DFT results

compound  space group  case  functional  remark  result
aq. HO<sub>2</sub>⁻ oxidation of Ga(OH)<sub>2</sub>(H<sub>2</sub>O)-PH<sub>2</sub> (Ga-P bond, cluster model for GaP)  -  3 additional explicit water molecules, 1 M etchant, stepwise oxidation  ωB97M-V/C-PCM//B3LYP-D4  this method missed its lab check; includes the metal's uptake of water; the metal may hold too few waters  Gibbs energy of the reactant complex relative to the separated reactants (25 °C) -67.1 kJ/mol; Gibbs energy of the first intermediate relative to the separated reactants (with the bond whole and no new group other than water on the metal after the oxidant has split, 25 °C) -312.9 kJ/mol; Gibbs energy of the second transition state relative to the separated reactants (2 H transfers, 25 °C) -312.9 kJ/mol; Gibbs energy of the second intermediate relative to the separated reactants (with the bond whole and no new group other than water on the metal after the oxidant has split, 25 °C) -385.7 kJ/mol; Gibbs energy of the third transition state relative to the separated reactants (Ga-O forms, Ga-P breaks and 2 H transfers, 25 °C) -321.1 kJ/mol; Gibbs energy of the product complex relative to the separated reactants (25 °C) -416.0 kJ/mol
CHNH* dissociation into CH* and NH* on Ru(10-11)  -  -  rev-vdW-DF2  not checked against measurements  reaction energy (each species adsorbed separately) -1.14 eV
C<sub>2</sub>H<sub>2</sub> on the silicon-terminated IrSi(011) surface, Miller index referred to axes b < a < c  -  -  RPBE//rev-vdW-DF2  the same calculation in rev-vdW-DF2 missed its lab check  adsorption energy (negative if bound) -1.58 eV; formation energy (against CH4(g) and H2(g)) 2.96 eV
H replacing O in the TiN(001)/m-HfO<sub>2</sub>(010)/TiN(001) MIM stack  -  within the monoclinic HfO<sub>2</sub> layer, d = 9.9 Å from the electrode's outermost plane, interface 1, 3 Hf neighbours, 9.4×10¹³ cm^-2  r²SCAN  one site in one model  charge state at the electrode's Fermi level 1 e; number of Bader electrons that the electrode gains from the defect 0.43; Bader charge of the H atom -0.64 e; length of the H atom's shortest bond, to Hf 2.09 Å
gas-phase ligand exchange Rh(Me-amd)(CO)2 + BH3 → RhH(CO)2 + BH2N(C(CH3)(NCH3))(CH3)  -  Me-amd: N,N'-dimethylacetamidinate  ωB97X-D3(BJ)  -  Rh-H distance (new bond in the first product) 1.52 Å; Rh-H Mayer bond order (new bond in the first product) 0.92; Hirshfeld charge on the Rh in the first product 0.08 e; B-N distance (new bond in the second product) 1.60 Å; B-N Mayer bond order (new bond in the second product) 1.62; Hirshfeld charge on the B in the second product 0.03 e
the intermediate in the aqueous cleavage of the Al-O bond of AlF2(H2O)-OAl(OH)2(H2O) (a cluster model of Al2O3) by HF  -  3 further explicit waters, etchant at 1 mol/L, a path on which the metal first binds the new group; at this point: with the bond whole and a new group other than water on the metal  ωB97M-V/SMD//B3LYP-D4  -  Al-O Wiberg bond order (bond to the leaving group) 0.47; intrinsic atomic orbital charge on the central Al 1.68 e; intrinsic atomic orbital charge on the leaving O -0.93 e
gas-phase dissociation IrCp(C2Me2) → Ir(C2Me2) + Cp  -  C2Me2: 2-butyne  B2GP-PLYP-D3(BJ)//ωB97X-D3(BJ)  not checked against measurements  bond dissociation energy at 0 K 5.07 eV
gas-phase reaction ScH3 + NH3 → ScH2(NH2) + H2  -  -  PBE0-D3(BJ)  not checked against measurements; the reactants first form a complex; the barrier from the reactants' complex may be much higher  activation enthalpy at 298 K (one step, from separated reactants) -88.0 kJ/mol; activation entropy at 298 K and 1 bar (one step, from separated reactants) -137 J/(mol K)
amorphous InGaO_x (In/Ga = 3/1)  -  In atom (bonded to 6 O; 3.60 Å from the defect) at an O vacancy (charge +2; the missing O was bonded to 3 In; nearest metals In at 2.2 Å, In at 2.3 Å, In at 2.3 Å, In at 3.6 Å and In at 3.6 Å)  r²SCAN  such values missed their lab check, which had only other elements; a learned potential made the glass  quadrupole coupling C_Q of ¹¹⁵In 183 MHz; field-gradient asymmetry η 0.85
NH<sub>3</sub>-promoted Si–C hydrolysis in water of Si(OH)<sub>3</sub>-CH<sub>3</sub> (a cluster model of low-k organosilicate glass)  -  extra explicit waters: 3, etchant: 1 M, mechanism: associative  ωB97M-V/SMD//B3LYP-D4  this method missed its lab check  Gibbs energy of the reactant complex relative to the separated reactants (25 °C) 14.2 kJ/mol; Gibbs energy of the first transition state relative to the separated reactants (Si-O forms and H transfer, 25 °C) 69.4 kJ/mol; Gibbs energy of the intermediate relative to the separated reactants (adduct, 25 °C) 67.7 kJ/mol; Gibbs energy of the second transition state relative to the separated reactants (Si-C breaks and H transfer, 25 °C) 162.6 kJ/mol; Gibbs energy of the product complex relative to the separated reactants (25 °C) -70.3 kJ/mol
F2 adsorbed on hydroxylated monoclinic HfO2(-111), with 2.3 terminal OH, 2.3 bridging OH and 2.3 H2O per nm²  -  coverage 0.76 per nm², intact  r2SCAN+rVV10  at best metastable, as a reacted form is lower in r2SCAN+rVV10  net Bader charge on the adsorbate -0.26 e; vacuum level shift on adsorption 0.24 eV
gaseous WCl5(NCMe)⁻  -  triplet, anion of: (acetonitrile)pentachlorotungsten  ωB97X-D3(BJ)  -  Hirshfeld charge on the W atom 0.34 e; least positive Hirshfeld charge on one Cl atom -0.33 e; most positive Hirshfeld charge on one Cl atom -0.30 e; Hirshfeld charge on the acetonitrile ligand 0.17 e; Hirshfeld spin population on the W atom 1.49; lowest Hirshfeld spin population on one Cl atom 0.07
niobium arsenide (NbAs)  I4<sub>1</sub>md, no. 109  suspended 0.43 nm diameter [110]-oriented nanowire, 4 atoms per unit cell, composition Nb<sub>2</sub>As<sub>2</sub>, T = 300 K, transport along the wire axis  PBEsol on rescaled r2SCAN geometries  not checked against measurements  ballistic conductance (Fermi level shifted by -0.2 eV) 1.62 G₀; ballistic conductance (Fermi level shifted by -0.1 eV) 1.51 G₀; ballistic conductance (Fermi level shifted by +0.1 eV) 2.20 G₀; ballistic conductance (Fermi level shifted by +0.2 eV) 2.07 G₀
niobium disilicide (NbSi<sub>2</sub>)  P6<sub>2</sub>22, no. 180  freestanding 0.66 nm thick membrane with (0001) surface orientation, made, number of atomic layers N = 3  r²SCAN  -  density of states at the Fermi level 0.704 states/(eV atom)
Si<sub>27</sub>C<sub>18</sub>O<sub>45</sub>H<sub>54</sub> model of organosilicate glass (SiCOH) with a methyl-to-silicon ratio of 2:3  -  reaction Si-CH3 + H2S → Si-SH + CH4 of one molecule with one Si-CH3 bond, averaged over 3 representative bonds  r2SCAN+rVV10  barely checked against measurements; the glass is a bond-switching model; probably about 0.2 eV too low, to judge by coupled cluster on molecules  transition-state energy (relative to the free gas and the empty glass) 2.23 eV; activation barrier (from the molecule's lowest state beside the bond) 2.52 eV
hydrogen-passivated (2×1) reconstruction of the silicon (001) surface, outside the reaction site  -  reaction GeH2(g) → GeH2* (addition to dangling bonds; the Ge atom bridges the two sites) at the two atoms of one dimer (bare Si and bare Si), 2.36 nm² surface cell  r2SCAN+rVV10  this method missed its lab check on barriers; no saddle was found; the barrier from the intact adsorbed state is unknown  activation barrier (from the start of the path) 0.00 eV
Pd_Ta substitutional defect in amorphous Ta<sub>36</sub>Si<sub>14</sub>N<sub>50</sub>  -  avg. over sites  RPBE on r2SCAN geometries  not checked against measurements; a learned potential made the glass; the glass settled further at some sites; only 1 site gave a value  substitution energy (against bulk Pd and bulk Ta) 1.18 eV
wurtzite AlN(0001) film sandwiched between Ti-terminated TiC(111) electrodes under short-circuit conditions  -  monodomain ferroelectric 8 cation layers thick, rocksalt-structured TiC strained to be commensurate with it, sharp interfaces  PBEsol in Quantum ESPRESSO on r2SCAN+rVV10 geometries  the same calculation in HSE06 missed its lab check  electron barrier (interface that the polarization points away from) 1.70 eV; electron barrier (interface that the polarization points toward) 2.44 eV; hole barrier (interface that the polarization points away from) 2.53 eV; hole barrier (interface that the polarization points toward) 1.79 eV
HfO<sub>2</sub> on InGaZn<sub>4</sub>O<sub>7</sub> (both amorphous)  -  Zn atom (bonded to 4 O at 1.90 to 2.04 Å; 2.5 Å from the defect's centre; 2.0 Å into the amorphous InGaZn4O7 from the interface) at an O vacancy with added 2 H (charge +2; 0.1 Å into the amorphous InGaZn4O7 from the interface) in a stack  HSE06  one small model of the interface; includes a wider rearrangement of the stack  intrinsic-atomic-orbital (IAO) charge of Zn (ground state) 1.49 e
gaseous AlMe(OMe)2  -  name: dimethoxo(methyl)aluminium  ωB97M-V without VV10//ωB97X-D3(BJ)  not checked against measurements  mean static electronic polarizability 10.5 Å³
imidazole adsorbed on TiN(111), with a full layer of O in the places of the next N, and H on one O in three  -  non-dissociative adsorption, θ = 1.08 nm⁻²  vdW-DF2  not checked against measurements; an idealized termination  adsorption energy (negative if bound) -0.69 eV
gas-phase reaction Al(iPr)3 → Al(iPr)2 + iPr  -  -  a collision-limit estimate on r2SCAN-D4//PBE0-D3(BJ)  not checked against measurements  log10 of an upper bound on the high-pressure rate constant in s⁻¹ (200 °C) -9.1; log10 of an upper bound on the high-pressure rate constant in s⁻¹ (300 °C) -4.0; log10 of an upper bound on the high-pressure rate constant in s⁻¹ (400 °C) -0.5
amorphous In-Zn oxide (In:Zn = 1:3)  -  O atom (neighbours Zn at 1.93 Å (which has 4 O), Zn at 1.98 Å (4 O), Zn at 2.05 Å (4 O), In at 2.22 Å (6 O); 2.14 Å from the defect) at an O vacancy (charge +2; the missing O was bonded to 3 In and 1 Zn; nearest metals Zn at 1.7 Å, In at 2.6 Å, In at 2.7 Å, In at 2.8 Å and Zn at 3.2 Å), 1 eV broadening, energy scale calibrated to ZnO's measured peak  LAK with a full core hole on r2SCAN geometries  not checked against measurements; a learned potential made the glass; includes a lasting rearrangement of the glass  peak cross-section of the O K-edge absorption (1st of 2 peaks) 0.90 Mb; peak cross-section of the O K-edge absorption (2nd of 2 peaks) 0.54 Mb
Rh  Fm-3m  Rh migration by the vacancy mechanism, self-diffusion  optB86b-vdW on r2SCAN geometries  -  activation energy of diffusion with equilibrium vacancies 3.95 eV